Simulation summary

4H-SiC (P6_3mc, no. 186), C-site F, 4H polytype, hexagonal (h) C site, neutral, 1 unpaired electron, F relaxed off the site, averaged over directions
functional: PBEsol (partly with r2SCAN force constants) + T-matrix and Boltzmann transport
remark: the same calculation in r2SCAN missed its lab check; leaves out scattering by the defect's spin or reorientation; may not be converged in the phonon mesh; rough, as it's largely extrapolated to long waves; from a small supercell, whose images affect the defect strongly; rough, as an atom is too loosely held to be harmonic
lattice thermal conductivity κ_L (300 K, 1e21 defects/cm³): 43.6 W/m·K